Computed values

[DFT-r2SCAN] SrAg2ZnF6 (P21/c): mean electron effective mass = 0.50 electron masses
[r2SCAN+rVV10] Pb4O2(SO4)(OH)2 (P-1): mean electron effective mass = 0.89 electron masses
[r2SCAN+rVV10] C14H18ClN3O4 (P-1): mean electron effective mass = 28.00 electron masses
[DFT-r2SCAN] Ag2Cd3P10 (R3m): mean electron effective mass = 0.27 electron masses
[DFT-r2SCAN] K2(N3)Cl (P4/mbm): mean electron effective mass = 0.88 electron masses
[DFT-r2SCAN] Ba2CdIrO6 (Fm-3m): mean electron effective mass = 3.50 electron masses
[DFT-r2SCAN] RbKCu2F8 (I-4): mean electron effective mass = 3.80 electron masses
[r2SCAN+rVV10] GaTeF (Pm): mean electron effective mass = 0.37 electron masses